DFT results

ScAl2GaN4 (space group Cmmm); SevenNet-l3i5 (machine-learned potential); bulk modulus: 225 GPa
ScRu₂As₂ (scandium ruthenium arsenide) (space group I4/mmm); PET-MAD-S 1.6 (machine-learned potential); bulk modulus: 144 GPa
intermetallic Ti₅Rh₄Co (space group P4/mmm); PET-OMat-S (machine-learned potential); bulk modulus: 178 GPa
Mg₃P₂ (trimagnesium diphosphide) (space group C2/m); SevenNet-l3i5 (machine-learned potential); bulk modulus: 63 GPa
Zr6C (space group P-31m); MACE-MPA-0 (machine-learned potential); bulk modulus: 96 GPa
intermetallic Hf₂TaCo₉ (space group R3̄m); PET-OMat-S (machine-learned potential); bulk modulus: 179 GPa
intermetallic W₄RuRhAl₆ (space group P3̄m1); PET-OMat-S (machine-learned potential); bulk modulus: 188 GPa
Hf4Mo3 (space group R-3m), on the lattice of Nb4Mo3; r2SCAN; bulk modulus: 219 GPa
Pd8InSn2 (space group C2/m); PBEsol; bulk modulus: 159 GPa
MgCd₂Hg₂Se₅ (magnesium cadmium mercury selenide) (space group C222₁); PET-MAD-S 1.6 (machine-learned potential); bulk modulus: 47 GPa
intermetallic TiPtIn (space group P6₃/mmc); PET-MAD-S 1.6 (machine-learned potential); bulk modulus: 145 GPa
intermetallic RuZn₄Cd₂ (space group I4/mmm); HSE06; bulk modulus: 96 GPa
V₆Ga₂C (vanadium gallium carbide) (space group P4/mmm); r2SCAN; bulk modulus: 197 GPa
intermetallic TiNbPd₄ (space group C2/m), cell parameters taken from TiVPd₄; MACE-MPA-0 (machine-learned potential); bulk modulus: 218 GPa
C32H34N2O2Te2 (space group P-1); rVV10; bulk modulus: 12 GPa
intermetallic CrMnCo₄Al₂ (space group P4/mmm); SevenNet-l3i5 (machine-learned potential); bulk modulus: 215 GPa
BaLaS₂F (space group P4/nmm); PET-MAD-S 1.6+D3(BJ) (machine-learned potential); bulk modulus: 53 GPa
CaPt₃Si₂ (calcium platinum silicide) (space group P6/mmm); BLYP; bulk modulus: 122 GPa
intermetallic RhPtCuAl₆ (space group P4mm); MACE-MPA-0 (machine-learned potential); bulk modulus: 118 GPa
Cu₂HgSiSe₂Te₂ (space group Aem2); PET-MAD-S 1.6 (machine-learned potential); bulk modulus: 55 GPa
In4Al3P6Sb (space group R3m); vdW-DF2; bulk modulus: 51 GPa
SiBr₃ (disilicon hexabromide) (space group R3̄); r2SCAN+D3(BJ); bulk modulus: 8 GPa
KHSe (space group P2₁/m); PBE0 (remark: doubtful: it relaxed to a cell whose proportions differ from the given one's by over 8%); bulk modulus: 12 GPa
Mg₂HgCdTe₄ (magnesium mercury cadmium telluride) (space group P3m1); PBEsol; bulk modulus: 39 GPa